r²SCAN+U predicts that BaLaMn2O5 (P4/mmm) has an optical dielectric constant (real part, 633 nm) of 3.5 and an ε2 at 633 nm of 0.22.
r²SCAN predicts that MgPt4Zn2Ge (P4/mmm) has an atomic volume of 15 Å^3/atom.
r²SCAN gives orthorhombic AlAsO4 (C222_1, No. 20) a bulk elastic modulus of 15 GPa. As measured, AlAsO4 (trigonal, P3121) has a bulk modulus of 36 GPa.
r²SCAN+rVV10 gives tetragonal NaSrAcCl6 (P4_2nm, No. 102) an average Bader volume of Na of 9.4 Å3, an average Bader volume of Sr of 19.0 Å3, an average Bader volume of Ac of 24.9 Å3 and an average Bader volume of Cl of 38.3 Å3.